DFT results

[HISS] baddeleyite-type hafnia, hafnium-site tin, spin magnetic moments of 1 and 0 μB in charge states +1 and 0, respectively (remark: from an extrapolated curve; such values missed their lab check): relaxation energy in charge state +1, from the equilibrium geometry of charge state 0 = 1.29 eV, Huang–Rhys factor S for relaxation in charge state +1 from the geometry of charge state 0 = 40
[DFT-HSE06] β-Si3N4 (space group P63/m), P on Si's site, net spin 0 μB at charge +1 and 1 μB at charge 0 (remark: one charge is never the lowest (negative U); such values missed their lab check): relaxation energy in charge state +1, from the equilibrium geometry of charge state 0 = 1.96 eV, Huang–Rhys factor S for relaxation in charge state +1 from the geometry of charge state 0 = 30, energy of the effective phonon mode at charge +1, 1D configuration coordinate for the +1/0 transition = 61 meV, energy of the effective phonon mode at charge 0, 1D configuration coordinate for the +1/0 transition = 55 meV, FWHM at 0 K of the luminescence from hole capture by a centre of charge 0 = 0.87 eV
[DFT-HSE06] alpha-quartz SiO2 (space group P3221), vacancy of O next to a vacancy of Si, net spin 0 μB at charge +2 and 1 μB at charge +1, in a metastable form at charge +1 (remark: one charge is never the lowest (negative U); an unsure charge correction; such values missed their lab check): relaxation energy in charge state +2, from the equilibrium geometry of charge state +1 = 2.00 eV, Huang–Rhys factor S for relaxation in charge state +2 from the geometry of charge state +1 = 53, energy of the effective phonon mode at charge +2, 1D configuration coordinate for the +2/+1 transition = 33 meV, relaxation energy in charge state +1, from the equilibrium geometry of charge state +2 = 2.72 eV, Huang–Rhys factor S for relaxation in charge state +1 from the geometry of charge state +2 = 52, energy of the effective phonon mode at charge +1, 1D configuration coordinate for the +2/+1 transition = 48 meV
[HISS] silicon-I, substitutional gallium atom complexed with an interstitial carbon atom, net magnetization 0 μB (q = +1), 1 μB (q = 0), metastable geometry for q = +1 (remark: one charge would lose its carrier to a band; such values missed their lab check): relaxation energy in charge state +1, from the equilibrium geometry of charge state 0 = 0.06 eV, Huang–Rhys factor S for relaxation in charge state +1 from the geometry of charge state 0 = 2.3, energy of the effective phonon mode at charge +1, 1D configuration coordinate for the +1/0 transition = 27 meV, relaxation energy in charge state 0, from the equilibrium geometry of charge state +1 = 0.07 eV, Huang–Rhys factor S for relaxation in charge state 0 from the geometry of charge state +1 = 2.3, energy of the effective phonon mode at charge 0, 1D configuration coordinate for the +1/0 transition = 28 meV
[DFT-HSE06] 4H-silicon carbide, silicon-site platinum, at the h site of Si, total magnetic moment 2 μ_B for q = 0 and 3 μ_B for q = -1 (remark: the spin is unsure; such values missed their lab check): relaxation energy in charge state 0, from the equilibrium geometry of charge state -1 = 0.29 eV, Huang–Rhys factor S for relaxation in charge state 0 from the geometry of charge state -1 = 4.2, energy of the effective phonon mode at charge 0, 1D configuration coordinate for the 0/-1 transition = 57 meV, relaxation energy in charge state -1, from the equilibrium geometry of charge state 0 = 0.31 eV, Huang–Rhys factor S for relaxation in charge state -1 from the geometry of charge state 0 = 4.4, energy of the effective phonon mode at charge -1, 1D configuration coordinate for the 0/-1 transition = 60 meV